Within OFR2, Ni4Mg3In5 (P-43m) is found to have an E_f of -0.14 eV/atom.
intermetallic BaCaZn2Ag2 (P-3m1) was studied in LDA, where its E_f equals -0.24 eV/atom.
Ba2La4S7O (R3m) was studied in r2SCAN+D4 (remark: doubtful: it includes the strain energy of another functional's geometry), where its E_f equals -2.59 eV/atom.
Within HSE06, intermetallic TaTiW6 (P4/mmm) (remark: doubtful: it includes the strain energy of another functional's geometry) is found to have an E_f of -0.05 eV/atom.
Within HSE06, scandium aluminum nitride (Sc3AlN) (Pm-3m) (remark: doubtful: it includes the strain energy of another functional's geometry) is found to have an E_f of -1.19 eV/atom.
Within optPBE-vdW, zinc yttrium oxide (ZnY2O4) (Fd-3m) is found to have an E_f of -3.05 eV/atom.
intermetallic TaW2Mo (Imm2) was studied in HSE06, where its E_f equals -0.11 eV/atom.
VNbCN (I41md) was studied in HSE06 (remark: doubtful: it includes the strain energy of another functional's geometry), where its E_f equals -0.80 eV/atom.
Within PBEsol, Ca3AlAsO3 (P63/mmc) is found to have an E_f of -2.26 eV/atom.
Within PET-OMAD-S (machine-learned potential), CsKS (R-3m) is found to have an E_f of -1.07 eV/atom.
Within r2SCAN+D3(BJ)-ATM, Zn4SiGeO8 (F-43m) is found to have an E_f of -1.96 eV/atom.
Within HSE06, intermetallic AuCu3Hg4 (P4/mmm) (remark: doubtful: it includes the strain energy of another functional's geometry) is found to have an E_f of 0.08 eV/atom.
Within r2SCAN+D3(BJ), Zr2Ti2Pd3PtSi4 (Fmm2) is found to have an E_f of -0.84 eV/atom.
Within PET-OMAD-S (machine-learned potential), AgInS2 (P3m1) is found to have an E_f of -0.40 eV/atom.
Within r2SCAN, indium silicide (InSi2) (R-3m) is found to have an E_f of 0.27 eV/atom.
platinum tin oxide (PtSnO) (P3m1) was studied in LDA, where its E_f equals -0.54 eV/atom.